We ran r2SCAN molecular dynamics on the recoil ejection of HF from the surface of β-Si3N4(0001) with 6.0 NH2 and 6.0 NH per nm², after adding 1.3 HF per nm² (one trajectory at 0 K in a 1.50 nm² cell, HF (no covalent bonds to the surface, F 0.94 Å under the highest atom) recoiling as a whole along the outward normal with 1.511 eV) (remark: may be off, as the trajectory didn't conserve energy well) and found that its kinetic energy of the HF along the normal (at 14.8 fs) is 1.27 eV, its kinetic energy of the HF along the normal (at 29.8 fs) is 1.00 eV, its kinetic energy of the HF along the normal (at 46.3 fs) is 0.76 eV, its kinetic energy of the HF along the normal (at 65.78 fs) is 0.58 eV, its kinetic energy of the HF along the normal (at 88.13 fs) is 0.46 eV and its kinetic energy of the HF along the normal (at 113.03 fs) is 0.40 eV. When the reaction Ir(hfac)(CO)2* → Ir(CO)2* + hfac* on Ir(111) precovered with 6.2 CH3 per nm² (1.61 nm² cell, hfac: hexafluoroacetylacetonate) is calculated with harmonic transition-state theory on RPBE//rev-vdW-DF2 (remark: the barrier may be too high, as the path starts above the reactants' lowest state; may be too fast, as any rise to the separated fragments isn't counted; the reactant is unbound in this method, so this means little), the log10 of the forward rate constant in s⁻¹ (200 °C) is -21.7, the log10 of the forward rate constant in s⁻¹ (300 °C) is -15.7 and the log10 of the forward rate constant in s⁻¹ (400 °C) is -11.4. We ran detailed balance with unit sticking on r2SCAN+rVV10//rev-vdW-DF2 on CH3C(CH2)NH2(ads) on Pt(111) (remark: the same calculation in rev-vdW-DF2 missed its lab check on binding energies) and found that its log10 of the desorption rate constant in s⁻¹ (200 °C) is -6.0, its log10 of the desorption rate constant in s⁻¹ (300 °C) is -1.6 and its log10 of the desorption rate constant in s⁻¹ (400 °C) is 1.5. When Ti_Hf-Li_i in monoclinic hafnium oxide (charge 0, spin 1/2, about C1 symmetry, nucleus: O with 1 Ti at 2.02 Å and 2 Hf at 2.03 Å, 2.02 Å from the atom with the most spin) is calculated with PBEsol on HSE06 geometries, the isotropic ¹⁷O hyperfine coupling a is 2.81 MHz, the axial ¹⁷O hyperfine coupling b (A∥ = a + 2b) is -1.90 MHz, the quadrupole coupling eQVzz/h of ¹⁷O is 0.71 MHz and the net spin on the atom (in its Voronoi cell) is 0.013 electrons.